DFT results

cadmium tin sulfide CdSnS2 (space group P4mm), external pressure of 2 GPa; revTPSS; mean Fermi velocity 4.246 10⁵ m/s
MgPb intermetallic (space group P-6m2); revTPSS (remark: doubtful); mean Fermi velocity 11.65 10⁵ m/s
niobium phosphide (space group P6_3/mmc), optimized from the NiAs prototype; DFT (PBE) (remark: doubtful); mean Fermi velocity 3.026 10⁵ m/s
FeCoMnNi (space group Pmmm), on the lattice of FeCoPtNi; DFT (PBEsol); mean Fermi velocity 2.446 10⁵ m/s; largest spin moment on one atom 2.969 μB
InAgSSe (space group P3m1); DFT (LDA); mean Fermi velocity 2.514 10⁵ m/s
PtCu intermetallic (space group R-3m), lattice parameters set to PtAg values; DFT (PBE); mean Fermi velocity 7.310 10⁵ m/s
nickel trialuminide (space group R-3m), biaxially strained by +1.5% in the (0001) plane, cell otherwise fixed; DFT (PBE) (remark: doubtful); mean Fermi velocity 6.480 10⁵ m/s
NiBN2 (space group P-6m2); DFT (r2SCAN) (remark: doubtful); mean Fermi velocity 3.809 10⁵ m/s
hcp iridium, biaxially strained by +2% in the (0001) plane, cell otherwise fixed; LAK (remark: doubtful); mean Fermi velocity 4.797 10⁵ m/s
Mn2SSe (space group P-6m2), external pressure of 5 GPa; DFT (PBE); mean Fermi velocity 2.376 10⁵ m/s; largest spin moment on one atom 2.954 μB
europium telluride (space group Fm-3m), uniaxially strained by +2% along [111]; DFT (PBE); mean Fermi velocity 1.637 10⁵ m/s; largest spin moment on one atom 6.797 μB; vs measured: unstrained EuTe (NaCl type, Fm-3m): ordered moment = 6.94 μB (for Eu, extrapolated to 0 K)
L12 AgPt3 (space group Pm-3m), (110) biaxial strain, ε = +1.5%; DFT (PBEsol) (remark: doubtful); mean Fermi velocity 3.941 10⁵ m/s
PdMg intermetallic (space group P4/mmm); WC (remark: doubtful); mean Fermi velocity 7.431 10⁵ m/s
cesium cerium oxide CsCeO2 (space group P4/mmm), uniaxially strained by -1% along [001]; DFT (LDA); mean Fermi velocity 1.110 10⁵ m/s; largest spin moment on one atom 0.215 μB; energy relative to the unstrained cell 0.408 meV/atom; uniaxial stress, positive in tension -0.435 GPa
WRuAgAl (space group F-43m), on the lattice of TaRuAgAl; DFT (PBE); mean Fermi velocity 2.851 10⁵ m/s
Ag (space group R-3m); revPBE (remark: doubtful); mean Fermi velocity 13.21 10⁵ m/s
titanium chromium nitride TiCrN2 (space group P-6m2), external pressure of 4 GPa; DFT (r2SCAN); mean Fermi velocity 2.173 10⁵ m/s; spin polarisation near the Fermi level 35.90 %
sodium antimonide NaSb (space group P6_3/mmc), wurtzite-type initial configuration; DFT (PBE) (remark: doubtful); mean Fermi velocity 3.324 10⁵ m/s
L10 CuAu; DFT (PBEsol) (remark: doubtful); mean Fermi velocity 9.611 10⁵ m/s
β-MgPd3 (space group Pm-3m); DFT (PBE) (remark: doubtful); mean Fermi velocity 3.486 10⁵ m/s
Na (space group P63/mmc); DFT (r2SCAN) (remark: doubtful); mean Fermi velocity 10.92 10⁵ m/s
tungsten vanadium silicide WVSi2 (space group Pmm2); r2SCAN+rVV10 (remark: doubtful); mean Fermi velocity 4.010 10⁵ m/s
AlB2-type holmium diboride; DFT (PBEsol); mean Fermi velocity 1.630 10⁵ m/s; largest spin moment on one atom 3.765 μB
titanium nitride (space group P6_3/mmc), lattice parameters set to ZrN values; DFT (PBE) (remark: doubtful); mean Fermi velocity 2.844 10⁵ m/s
ScAuAsCl (space group P3m1); PBE+rVV10L (remark: doubtful); mean Fermi velocity 1.816 10⁵ m/s
FeCoPdNi intermetallic (space group Pmmm); DFT (r2SCAN) (remark: doubtful); mean Fermi velocity 5.167 10⁵ m/s
IrCu (space group P63/mmc); DFT (PBEsol); mean Fermi velocity 3.034 10⁵ m/s
AlPN2 (space group P-6m2); DFT (r2SCAN) (remark: doubtful); mean Fermi velocity 5.092 10⁵ m/s
IrPt2 (space group Immm); revTPSS; mean Fermi velocity 3.576 10⁵ m/s
AlNi (space group R-3m); DFT (LDA) (remark: doubtful); mean Fermi velocity 6.579 10⁵ m/s
InBi (space group P63/mmc); DFT (r2SCAN); mean Fermi velocity 8.583 10⁵ m/s; energy relative to the P4/nmm structure 73.32 meV/atom
FeMnSSe (space group R3m), +2.4% biaxial strain in the (10-10) plane; DFT (PBE); mean Fermi velocity 3.007 10⁵ m/s; largest spin moment on one atom 3.537 μB